DFT results

Within r2SCAN+rVV10, one Hf atom on free-standing nanoporous graphene with a H-terminated one-ring pore (6 C atoms removed, 6 rim atoms each bonded to one H) (at the top of the penetration barrier) is found to have an absolute out-of-plane displacement from the sheet mid-plane of 0.40 Å, a Bader charge of Hf of 1.45 e, a site-projected moment of Hf (Hirshfeld scheme) of 1.20 Bohr magnetons, a total magnetic moment of 2 Bohr magnetons, a shortest Hf–H distance d_min of 2.07 Å and a shortest Hf–C distance d_min of 2.20 Å. Within hybrid DFT (HSE06), carbon in an interstitial position paired with oxygen in an interstitial position (C_i–O_i) in c-Si (charge +1, spin 1/2, about Cs symmetry, nucleus: Si with 4 Si at 2.33 to 2.36 Å, 5.15 Å from the atom with the most spin, mean of 2 alike) (remark: sensitive to the k-mesh; the isotropic part lacks core polarization) is found to have an isotropic part of the ²⁹Si hyperfine tensor of -12.3 MHz and an anisotropic ²⁹Si hyperfine constant b (A∥ = a + 2b) of -1.98 MHz. Within RPBE on r2SCAN geometries, TiC (Fm-3m) is found to have a formation energy per atom (against diamond) of -0.9 eV/atom. Within r2SCAN ΔSCF on r2SCAN+rVV10 geometries, an N atom (bonded to 2 C and Si, and to Ru of the surface) of intact adsorbed SiH3(NMe2) on Ru(0001)-(2×2) with 0.25 ML of O in hcp sites (0.99 nm⁻² coverage) (remark: not checked against measurements; at best metastable, as a reacted form is lower) is found to have a core-level N 1s binding-energy shift (relative to N bonded to 2 C and Si in gaseous SiH3(NMe2), after adding the adsorbate-free surface's work function) of -0.06 eV, an initial-state part of the N 1s shift (relative to N bonded to 2 C and Si in gaseous SiH3(NMe2), after adding the adsorbate-free surface's work function) of 2.54 eV and a final-state (screening) part of the N 1s shift (relative to N bonded to 2 C and Si in gaseous SiH3(NMe2), after adding the adsorbate-free surface's work function) of -2.60 eV. a T-phase (P42/nmc) HfO2 (100) film with 8 layers of metal ions and vacuum on both sides (atomic oxygen chemisorbed as peroxide, 1 per side in each 37 Å² surface cell, axes of the 3.6 × 3.6 × 5.2 Å cell) was studied in HSE06 on r2SCAN+rVV10 geometries (remark: not checked against measurements; it may have no barrier to the lower form; only metastable), where its surface energy per unit area (mean of both faces, relative to the crystal and free O2 at 0 K) equals 1.7 J/m2, its E_rel w.r.t. monoclinic P21/c bulk and O2(g) at 0 K equals 636.5 meV per cation and its abs(E_vac(top face) − E_vac(bottom face)) equals 0.00 eV. the aqueous equilibrium [B(OH)4]⁻ + C6H6O2 ⇌ [B(C6H4O2)(OH)2]⁻ + 2 H2O (ligand, in any protonation state: catecholate) was studied in PBE0-D3(BJ)/SMD//B3LYP-D4 with no outer waters (remark: not checked against measurements, and ωB97M-V/SMD's mean absolute error on binding constants is 8.1 log units), where its log K value for the reaction at 25 °C equals 7.3. Within B2GP-PLYP-D3(BJ)//ωB97X-D3(BJ), the gas-phase dissociative ionization e⁻ + Pd(PMe3) → Pd + PMe3⁺ + 2 e⁻ (remark: not checked against measurements) is found to have an E_th (thermochemical, 0 K) of 9.91 eV. the activated complex in the gas-phase protolytic reaction between MoCl5 and N2H4 that yields Mo(NH2NH)Cl4 and HCl (on the doublet potential energy surface) was studied in ωB97X-D3(BJ), where its magnitude of the imaginary vibrational frequency equals 1135 1/cm, its Hirshfeld charge of the first reactant fragment equals -0.35 e and its spin density summed over the first reactant's atoms equals 1.04. Within scalar-relativistic ωB97M-V, the Si + Nb system (two neutral atoms in free space) (lowest state identified, atoms colliding head-on, vs. initial relative kinetic energy) (remark: not checked against measurements) is found to have an apsis of the collision at 1000 eV of 0.519 Å and an apsis of the collision at 3000 eV of 0.3458 Å. Within r2SCAN + a Boltzmann size-effect model, MoIr3 (P63/mmc) ((0001) top surface, current in that plane and perpendicular to [11-20], single crystal with fully diffuse surfaces) (remark: not checked against measurements; its bulk resistivity comes from a calculation that missed its lab check) is found to have a resistivity of a 5 nm wide square wire at 295 K of 30.5 μΩ·cm, a resistivity of a 10 nm wide square wire at 295 K of 22.9 μΩ·cm and a resistivity of a 20 nm wide square wire at 295 K of 18.8 μΩ·cm. Within rev-vdW-DF2, Pt(MeCp)(CH3) adsorbed on Pt(111) (remark: this method missed its lab check) is found to have an E_form (ref. Pt(s), CH4(g), H2(g)) of 5.59 eV. the second intermediate in the aqueous cleavage of the Ge-O bond of Ge(OH)2F-OSiH3 (a cluster model of SiGe's oxide) by H2O2 (keeping its O-O bond) (3 further explicit waters, etchant at 1 mol/L, associative path; at this point: adduct) was studied in ωB97M-V/SMD//B3LYP-D4, where its Wiberg bond index of the Ge–O bond to the leaving group equals 0.36, its charge of the central Ge in Knizia's intrinsic atomic orbital scheme equals 1.78 e and its leaving-oxygen IAO charge equals -0.84 e. Within r2SCAN-D4//ωB97X-D3(BJ), the electron-induced dipolar dissociation of gaseous RhH(OAc)2 into H⁻ and Rh(OAc)2⁺ (remark: not checked against measurements; a ground state's spin is unsure) is found to have an E_th (thermochemical, 0 K) of 10.30 eV. Within ωB97X-D3(BJ), the gas-phase reaction MoH2Cp2 + Si(O)(OSiH3)2 → MoH(OSiH(OSiH3)2)Cp2 (second reactant: a molecular model of a silanone, which is an Si=O; surface modeled: silica) is found to have a ΔS_rxn at 298 K and 1 bar of -199.0 J/(mol K) and a ΣZPE(products) − ΣZPE(reactants) of 11.0 kJ mol⁻¹. Within DFT (PBEsol), 4H hexagonal BiAlO3 (stress-free) (remark: not checked against measurements; the 4H hexagonal cell's phonons weren't tested) is found to have an energy above the perovskite phase of 245.1 meV per formula unit. Within LAK on r2SCAN geometries, an O atom (bonded to 2 In and 2 Ga; 3.19 Å from the defect) at interstitial H (charge +1; as a hydroxyl; nearest metals In at 2.3 Å, Ga at 2.4 Å, In at 2.5 Å, Ga at 2.6 Å and Ga at 2.9 Å) in a-InGaZnO4 (remark: such values missed their lab check; a learned potential made the glass) is found to have a NQCC C_Q for ¹⁷O of -1.34 MHz.